Calculated properties

formula & space group & case & method & result \\
\hline
Al$_4$Sb$_3$As & P$\bar{4}$3m & Cr substituting for Al, chemically ordered alloy & DD-RSH-CAM & minimum Cr–As interatomic distance in charge state 0 2.54 angstrom; off-center displacement of Cr (charge state 0) 0.21 angstrom; minimum Cr–As interatomic distance in charge state -1 2.57 angstrom; off-center displacement of Cr (charge state -1) 0.18 angstrom \\
Al$_3$InAs$_4$ & P$\bar{4}$3m & Cr substituting for In, chemically ordered alloy & r2SCAN & minimum Cr–As interatomic distance in charge state +1 2.44 angstrom; off-center displacement of Cr (charge state +1) 0.02 angstrom; minimum Cr–As interatomic distance in charge state 0 2.47 angstrom; off-center displacement of Cr (charge state 0) 0.10 angstrom; minimum Cr–As interatomic distance in charge state -1 2.50 angstrom; off-center displacement of Cr (charge state -1) 0.00 angstrom \\